Simulation summary

Within PBEsol+DMFT, Cr3CoSn2 (P4mm) is found to have a largest local d moment surviving at long times in the paramagnet of 3.174 Bohr magnetons and a largest instantaneous d-electron local moment of 3.495 Bohr magnetons.
ZnTe (P6_422) (+0.75% [0001] uniaxial strain) was studied in Stillinger-Weber (force field) (remark: doubtful: it relaxed to a cell whose proportions differ from the given one's by over 8%), where its E_strain equals 0.260 meV atom⁻¹ and its uniaxial stress σ (positive in tension) equals 0.434 GPa.
Within HSE, lautite (CuAsS) (Pnma) (remark: doubtful) is found to have a calculated min. direct gap of 0.978 eV.
Pd2InAl (P6_3/mmc) was studied in MACE-MPA-0 (machine-learned potential), where its enthalpy of formation equals -0.64 eV per atom.